Simulation summary

formula, case, theory, remark, energy change on moving the solute from a substitutional site in bulk WSi₂ to the most stable segregation site [eV]
Mg substituting for Si at the (211) twin boundary in C11b WSi₂, solute coverage of one atom per 0.85 nm², PBEsol, not checked against measurements, -1.10